{"compound": "cubic yttrium oxide", "system": "F–vacancy complex (FO–VO), charge 0, spin 1/2, about C1 symmetry, nucleus: Y with 5 O at 2.27 to 2.32 Å, 4.05 Å from the atom with the most spin", "method": "r2SCAN on HSE06 geometries", "remark": "hardly checked against measurements for such a metal; the orbital term is left out, and may be large; the isotropic part lacks core polarization", "A_iso(⁸⁹Y) [MHz]": -46.0, "anisotropic ⁸⁹Y hyperfine parameter b (A∥ = a + 2b) [MHz]": -2.73}